Simulation summary

Calculations on a surface Cu atom (bonded to H and 9 Cu, and to N of the adsorbate; 0.2 Å above the adsorbate-free surface's top heavy atom) beside the adsorbed product of the step NH2* → NH* + H* (earlier: NH2 is adsorbed alone) on clean Cu(111) surface (adsorption density 1.14 nm⁻²) with r²SCAN ΔSCF on r²SCAN+rVV10 geometries (remark: the product may have lower forms) yield a Cu 2p3/2 core-level binding energy (CLBE, Fermi-level reference, aligned to one measured peak) of 932.63 eV, a XPS chemical shift of Cu 2p3/2 from the substrate component of -0.17 eV, a Cu 2p3/2 core-level shift excluding final-state screening, relative to the same line of the substrate of 0.10 eV and a Cu 2p3/2 final-state shift vs. the substrate line of -0.27 eV.